DFT results

When Al4Re7Mo [P2/m] is calculated with r²SCAN, the magnetization M is 0.00 μB/atom.
We ran HSE on Sb2O5 [C2/m] and found that its calculated VBM–CBM gap is 2.26 eV. Experiment gives Sb2O5 (phase not stated) a band gap of 3.0 eV (anodic passive film on the metal).
When Hf4RbN5 [R-3m] is calculated with r²SCAN, the volume is 13.3 A^3/atom.
We ran r2SCAN+rVV10 on La3Sb2N [Pnma] and found that its shear modulus is 32 GPa and its Young's modulus E is 80 GPa.
We ran r²SCAN on ordered WSe1.5S0.5 [P63/mmc] and found that its volume is 21.1 A^3/atom.
When YO3 [C2/m] is calculated with r2SCAN+rVV10, the magnetization M is 0.00 μB/atom.
When OsWNb3 [R-3m] is calculated with r²SCAN, the ρ_calc is 13.05 g cm⁻³, the energy above the lowest-energy combination of other phases is 31 meV/atom, the crystal binding energy relative to isolated atoms is 7.29 eV/atom and the D(E_F) is 0.50 per eV per atom.
We ran HSE on CuRb3O2 [P41212] and found that its calculated VBM–CBM gap is 3.07 eV.